Simulation summary

| Crystal | Symmetry | Functional | Result |
|---|---|---|---|
| NpK3F6 | P2_1/c | hybrid DFT (HSE06) | calculated smallest valence-to-conduction band separation at the same k-point 2.64 eV |
| ScAgTl2F6 | Fm-3m | hybrid DFT (HSE06) | calculated smallest valence-to-conduction band separation at the same k-point 4.40 eV; calculated E_g (with SOC) 3.92 eV; calculated lowest direct energy gap with spin–orbit effects 4.15 eV |
| PaNaRb2Se4 | P2/m | hybrid DFT (HSE06) | calculated smallest valence-to-conduction band separation at the same k-point 2.40 eV; calculated E_g (with SOC) 2.07 eV; calculated lowest direct energy gap with spin–orbit effects 2.18 eV |
| AlCeSrS4 | P2_1/m | hybrid DFT (HSE06) | calculated smallest valence-to-conduction band separation at the same k-point 2.92 eV |